Ta5Se2 in I4/mmm by PBEsol+SOC => λe-ph 0.52, Σλ_ν/λ for the three lowest phonon branches (ν = 1–3) 27 %, Tc 1.2 K, superconducting Tc from anisotropic theory 1.5 K, McMillan Tc 1.3 K, Allen–Dynes Tc 1.4 K
LuAgSi in P-62m, hexagonal by r²SCAN => λe-ph 0.13, Σλ_ν/λ for the three lowest phonon branches (ν = 1–3) 17 %, Tc 0.00 K, superconducting Tc from anisotropic theory 0.00 K, phonon-enhanced Sommerfeld coefficient 1.0 mJ/(K² mol of formula units), Fermi-level density of states g(EF) summed over spin 0.13 per eV per atom
NbMnFe4 in F-43m, cubic by GGA-PBEsol => λep (minority spin) 0.49, minority-spin transport electron-phonon coupling constant 0.48
La2RhN3 in Immm, orthorhombic by r²SCAN => λe-ph 0.25, Σλ_ν/λ for the three lowest phonon branches (ν = 1–3) 15 %, Tc 0.00 K, superconducting Tc from anisotropic theory 0.00 K, phonon-enhanced Sommerfeld coefficient 6.9 mJ/(K² mol of formula units), Fermi-level density of states g(EF) summed over spin 0.39 per eV per atom
YPt2In in P63/mmc by PBEsol+SOC => λe-ph 0.43, Σλ_ν/λ for the three lowest phonon branches (ν = 1–3) 21 %, Tc 0.32 K, superconducting Tc from anisotropic theory 0.35 K, McMillan Tc 0.37 K, Allen–Dynes Tc 0.38 K
HfZr2B6 in P6/mmm, hexagonal by PBEsol+SOC => λe-ph 0.12, Σλ_ν/λ for the three lowest phonon branches (ν = 1–3) 15 %, Tc 0.00 K, superconducting Tc from anisotropic theory 0.00 K, phonon-enhanced Sommerfeld coefficient 2.2 mJ/(K² mol of formula units), Fermi-level density of states g(EF) summed over spin 0.09 per eV per atom
BaPt3Cu2 in P6/mmm, hexagonal by r²SCAN => λe-ph 0.21, Σλ_ν/λ for the three lowest phonon branches (ν = 1–3) 28 %, Tc 0.00 K, superconducting Tc from anisotropic theory 0.00 K, phonon-enhanced Sommerfeld coefficient 5.3 mJ/(K² mol of formula units), Fermi-level density of states g(EF) summed over spin 0.31 per eV per atom
NiAs-type IrSn by PBEsol+SOC => λe-ph 0.38, Σλ_ν/λ for the three lowest phonon branches (ν = 1–3) 60 %, Tc 0.11 K, superconducting Tc from anisotropic theory 0.14 K, McMillan Tc 0.13 K, Allen–Dynes Tc 0.13 K